Computed values

Calculations on a Zn atom occupying a Bi lattice site (ZnBi) in a sheet of bismuth telluride (12.5% Zn doping) with r2SCAN yield a WF of 5.66 eV.
With r2SCAN+rVV10, we obtain for an ε-FeSi-type nickel monosilicide(110) slab (9.5 Å thick film) a WF of 4.88 eV. When NiSi (Pnma) is measured, the work function is 4.84 eV.
With RPBE, we obtain for a (112̄0) surface slab of Co-Ag compound CoAg (about 8 Å thick, with aluminum in place of the outermost silver) a WF of 4.15 eV.
With PBE, we obtain for the (112̄0) facet of Ag-Cu-Al compound AgCuAl₃ (P3m1, no. 156) (6.4 Å thick film) a WF of 4.43 eV.
With revPBE, we obtain for a (0001) film of AuAg3 (about 7 Å thick) a WF of 4.50 eV.
With rev-vdW-DF2, we obtain for the (001) surface of MgPt2Al (P21) (10.0 Å film) a WF of 4.23 eV.
With PBEsol, we obtain for an ordered W₀.₅Mo₀.₅N(100) slab (Pmm2, no. 25) (7.1 Å thick film) a WF of 4.49 eV.
With PBE, we obtain for the (001) facet of Ti-Pt compound TiPt₈ (I4/mmm, no. 139) (7.9 Å thick film) a WF of 5.23 eV.
Calculations on an ordered NiGe₀.₅Si₀.₅(010) slab (P2₁/m, no. 11) (6.8 Å thick film) with PBE yield a WF of 4.63 eV.
Calculations on the (010) facet of tantalum tungsten molybdenum phosphide (TaWMoP₃) (Amm2, no. 38) (9.7 Å thick film) with PBEsol yield a WF of 4.51 eV.
Calculations on a rutile-type cobalt(II) fluoride(001) slab (4.8 Å thick film) with PBEsol yield a WF of 4.81 eV.
With LDA, we obtain for a C1 Si3(112̄0) slab (P3m1, no. 156) (11.8 Å thick film) a WF of 4.76 eV.